DFT results

ZnGa (space group P4/mmm) was studied in r2SCAN, where its electric field gradient (EFG) Vzz at zinc nuclei equals -0.20 ×10²¹ V/m², its EFG asymmetry (Zn) equals 0.00, its Zn quadrupolar coupling constant CQ (absolute value) equals 0.585 MHz, its highest ν_NQR(Zn) equals 0.175 MHz, its electric field gradient (EFG) Vzz at gallium nuclei equals -0.47 ×10²¹ V/m² and its EFG asymmetry (Ga) equals 0.00.